Compound, Symmetry, Case, Functional, Surface energy [J/m²]
Pb4S3Se, P2_1/m, "(001) surface, thickness t = 11.9 Å", PET-OMat-S (machine-learned potential), 0.12
ZrV2B2, I4/mmm, "(100) surface, 10.2 Å film", PBEsol, 3.33